First-principles data

Compound  Space group  Method  Result
Ba3GeO  Imma  r2SCAN+rVV10  hole effective mass along the c axis 0.13 mₑ; a-axis hole effective mass 0.41 mₑ; b-axis hole mass mh,b 0.87 mₑ
ZnGa2VO6  C2/c  r2SCAN+U  hole effective mass along the c axis 2.1 mₑ; b-axis hole mass mh,b 38 mₑ
Cu(SO4)2  C2/m  r2SCAN+rVV10  hole effective mass along the c axis 3.2 mₑ; hole effective mass perpendicular to the bc plane 35 mₑ
Rb10Se4S  I4/m  r2SCAN+rVV10  m* of holes parallel to the (001) plane 6.7 mₑ; hole effective mass along the c axis 5.4 mₑ
K5CoO2Te  P4/mmm  r2SCAN+rVV10  m* of holes parallel to the (001) plane 16 mₑ
orthorhombic Ba2SiP4  -  r2SCAN+rVV10  b-axis hole mass mh,b 0.72 mₑ; a-axis hole effective mass 1.6 mₑ; hole effective mass along the c axis 4.3 mₑ
Y2VO5  P212121  r2SCAN+U  b-axis hole mass mh,b 4.6 mₑ; a-axis hole effective mass 6.6 mₑ
CuMg30ZnO32  P4/mmm  r2SCAN  hole effective mass along the c axis 21 mₑ
C10H10N6O  C2/c  r2SCAN+rVV10  hole effective mass at 5 degrees from the crystallographic c direction 2.8 mₑ; mh* (5° from a*) 3.2 mₑ; b-axis hole mass mh,b 7.5 mₑ
C10H14N8O4S2  P21/c  r2SCAN+rVV10  a-axis hole effective mass 2.9 mₑ; b-axis hole mass mh,b 7.3 mₑ
K3In(IO3)6  P-1  r2SCAN  effective mass of holes at an angle of 12° to [1−11] 3.4 mₑ; hole effective mass at 27° from the normal to the ac plane 5.4 mₑ; effective mass of holes at an angle of 9° to [10−1] 10 mₑ
MoP5O15  P21/m  r2SCAN+U+rVV10  hole effective mass at 11 degrees from the crystallographic c direction 6.1 mₑ; mh* (11° from a*) 12 mₑ
C13H9NO2  P21  r2SCAN+rVV10  b-axis hole mass mh,b 8.6 mₑ
CuCoPtS4  Imma  r2SCAN  a-axis hole effective mass 1.9 mₑ; b-axis hole mass mh,b 3.1 mₑ; hole effective mass along the c axis 3.6 mₑ
C10H12N6O  C2/c  r2SCAN+rVV10  hole effective mass along the c axis 2.0 mₑ
SbS2  P21  r2SCAN+rVV10  b-axis hole mass mh,b 0.39 mₑ; hole effective mass at 7 degrees from the crystallographic c direction 1.1 mₑ; mh* (7° from a*) 2.3 mₑ